When substitutional rhenium on the gallium site in ZnGaInO4 (P2/m) (with its cations ordered, net spin 2 μB at charge +2 and 3 μB at charge +1) is calculated with HSE06 + one-dimensional multiphonon theory (remark: from an extrapolated curve; other routes probably dominate; such values missed their lab check badly, and real capture can be far faster), the direct multiphonon electron capture cross-section at room temperature, charge state +2 is 4.1e-17 cm², the direct multiphonon electron capture cross-section at 150 K, charge state +2 is 1.1e-19 cm², the direct multiphonon electron capture cross-section at 450 K, charge state +2 is 4.1e-16 cm², the electron capture coefficient Cn at room temperature by direct multiphonon capture, initial charge state +2 is 9.6e-10 cm³/s and the local Arrhenius activation energy of the electron-capture cross-section σn at about 300 K, trap charge +2 before capture is 0.18 eV.
When Mn on Ga's site next to a vacancy of Ga in wurtzite GaN (P63mc) (net spin 4 μB at charge +1 and 5 μB at charge 0) is calculated with HSE06 + one-dimensional multiphonon theory (remark: the spin is unsure; a lower electronic state was found; from an extrapolated curve; other routes probably dominate; such values missed their lab check badly, and real capture can be far faster), the direct multiphonon electron capture cross-section at room temperature, charge state +1 is 6.3e-23 cm², the direct multiphonon electron capture cross-section at 150 K, charge state +1 is 3.7e-23 cm², the direct multiphonon electron capture cross-section at 450 K, charge state +1 is 2.1e-22 cm², the electron capture coefficient Cn at room temperature by direct multiphonon capture, initial charge state +1 is 1.6e-15 cm³/s and the local Arrhenius activation energy of the electron-capture cross-section σn at about 300 K, trap charge +1 before capture is 0.06 eV.
We ran HSE06 + one-dimensional multiphonon theory on a monovacancy in cubic diamond (C) (net spin 3 μB at charge -1 and 2 μB at charge -2) (remark: from an extrapolated curve; other routes probably dominate; such values missed their lab check badly, and real capture can be far faster) and found that its direct multiphonon electron capture cross-section at room temperature, charge state -1 is 6.3e-21 cm², its direct multiphonon electron capture cross-section at 150 K, charge state -1 is 5.8e-22 cm², its direct multiphonon electron capture cross-section at 450 K, charge state -1 is 2.4e-20 cm², its electron capture coefficient Cn at room temperature by direct multiphonon capture, initial charge state -1 is 1.1e-13 cm³/s and its local Arrhenius activation energy of the electron-capture cross-section σn at about 300 K, trap charge -1 before capture is 0.09 eV.
We ran r2SCAN + one-dimensional multiphonon theory with HSE06 coupling on a vacant oxygen site complexed with substitutional boron on the silicon site in α-quartz SiO2 (P3221) (net spin 0 μB at charge +1 and 1 μB at charge 0, in a metastable form at charge 0) (remark: one vibration describes it poorly; such values missed their lab check badly, and real capture can be far faster) and found that its direct non-radiative multiphonon capture cross-section for holes at room temperature, defect initially in charge state 0 is 2.2e-20 cm².
When substitutional sulfur on the oxygen site in monoclinic HfO2 (P21/c) (on the O site with 3 Hf neighbours at a mean 2.08 Å, net spin 1 μB at charge +1 and 0 μB at charge 0) is calculated with HISS + one-dimensional multiphonon theory with HSE06 coupling (remark: it has rearranged away from the named sites; one charge is never the lowest (negative U); the host also self-traps holes; depends on where the coupling is taken; such values missed their lab check badly, and real capture can be far faster), the direct non-radiative multiphonon capture cross-section for holes at room temperature, defect initially in charge state 0 is 1.8e-17 cm².
When a carbon interstitial defect in β-Si3N4 (net spin 0 μB at charge +2 and 1 μB at charge +1) is calculated with HSE06 + one-dimensional multiphonon theory (remark: such values missed their lab check badly, and real capture can be far faster), the direct non-radiative multiphonon capture cross-section for holes at room temperature, defect initially in charge state +1 is 1.4e-18 cm², the direct non-radiative multiphonon capture cross-section for holes at 150 K, defect initially in charge state +1 is 1.1e-19 cm², the direct non-radiative multiphonon capture cross-section for holes at 450 K, defect initially in charge state +1 is 4.2e-18 cm², the Cp (300 K, direct multiphonon capture, defect charge q = +1 before capture) is 1.6e-11 cm³/s and the Ea of the hole-capture cross-section σp(T) around 300 K (initial charge state q = +1) is 0.08 eV.
When a molybdenum interstitial defect in 4H-SiC (P63mc) (net spin 2 μB at charge +2 and 1 μB at charge +1) is calculated with r2SCAN + one-dimensional multiphonon theory with HSE06 coupling (remark: the spin is unsure; from an extrapolated curve; such values missed their lab check badly, and real capture can be far faster), the direct non-radiative multiphonon capture cross-section for holes at room temperature, defect initially in charge state +1 is 7.8e-19 cm².
When substitutional lithium on the gallium site in beta-Ga2O3 (on the Ga site with 6 O neighbours at a mean 2.00 Å, net spin 1 μB at charge -1 and 0 μB at charge -2, in a metastable form at charge -1) is calculated with r2SCAN + one-dimensional multiphonon theory with HSE06 coupling (remark: the host also self-traps holes; from an extrapolated curve; other routes probably dominate; near or past the s-wave limit, so it only shows fast capture; such values missed their lab check badly, and real capture can be far faster), the direct non-radiative multiphonon capture cross-section for holes at room temperature, defect initially in charge state -2 is 4.5e-14 cm².
When substitutional nickel on the gallium site in cubic GaAs (net spin 2 μB at charge -1 and 1 μB at charge -2) is calculated with DD-r2SCAN + one-dimensional multiphonon theory with HSE06 coupling (remark: other routes probably dominate; such values missed their lab check badly, and real capture can be far faster), the direct multiphonon electron capture cross-section at room temperature, charge state -1 is 9e-21 cm².
We ran HISS + one-dimensional multiphonon theory with HSE06 coupling on tin on a lattice site complexed with sulfur on a lattice site in Si-I (net spin 1 μB at charge +1 and 0 μB at charge 0) (remark: from an extrapolated curve; other routes probably dominate; such values missed their lab check badly, and real capture can be far faster) and found that its direct multiphonon electron capture cross-section at room temperature, charge state +1 is 4.8e-16 cm².